| Compound | Case | Theory | Remark | IR intensity per cell with the field normal to the surface [km/mol] |
|---|---|---|---|---|
| hydroxylated α-cristobalite SiO2(101) (single silanols, 4.9 OH/nm²) | band of the C-C stretch of CH bonded to two C and Hf (the higher in wavenumber of 2 such; 2 modes per cell) at the reacting site before the step O-Hf(C5H5)(NMe2)(OH)* + H2O → O-Hf(C5H5)(OH)2* + HNMe2 (earlier: HfCp(NMe2)3 binds at O-H and loses NMe2 as HNMe2, then H2O replaces the grafted group's NMe2 with OH, releasing HNMe2), 1.6 nm² supercell | r2SCAN+rVV10 | not checked against measurements | 0.0 |